Calculations on La4PtAu3Ge8 in Cm with DFT (r2SCAN) yield a Pt–neighbour distance averaged over the 5 closest atoms of 2.504 Å and an Au–neighbour distance averaged over the 5 closest atoms of 2.599 Å.